First-principles data

Formula  Space group  System  Functional  Calculated E_gap [eV]
MnS  Cmc21  -  B3PW91  3.68
TiTa3N4  P-6m2  -  DFT-HSE06  0.00
InGeS3  P-31m  -  HSE06+D3(BJ)  1.92
Ba2Ga2TaNbO10  P-1  +2.4% biaxial strain in the (001) plane  DFT-HSE06  4.61